Crystal & Space group & Case & Functional & Result \\
\hline
MgAsS$_3$ & C2/m & at 300 K & r2SCAN+rVV10 & κ$_{lat}$ 6.9 W/(m K); k$_L$ (no isotope scattering) 6.9 W/(m K); lattice thermal conductivity at a grain size of 100 nm 4.1 W/(m K); lattice thermal diffusivity α$_L$ 4.1 mm²/s; C$_V$/V 1.69 MJ/(m³ K); specific-heat-weighted anharmonic phonon linewidth in percent of frequency 1.4 \\
BaBiO(BO3) & Pnma & at 600 K & r2SCAN & κ$_{lat}$ (a axis) 0.80 W/(m K); κ$_{ph}$ ∥ b 2.3 W/(m K); lattice thermal conductivity along [001] 0.94 W/(m K) \\